excess fluorine atom in a-W$_{2}$N, averaged over structural models, excluding tunneling; RPBE + harmonic transition-state theory on rescaled r2SCAN geometries and vibrations (remark: not checked against measurements; a cell of the glass isn't fully settled; the settled glass's own saddles weren't calculated, which makes the barrier unsure; a most stable site has a host atom moved to another place, and a lower one may have been missed; leaves out a cell with no converged saddle; for H in metallic glasses such barriers are mostly above the measured ones; a learned potential made the glass; may be off by several orders of magnitude); log10 of the diffusivity in m²/s (25 °C): -54.9; log10 of the diffusivity in m²/s (100 °C): -45.2; log10 of the diffusivity in m²/s (400 °C): -28.2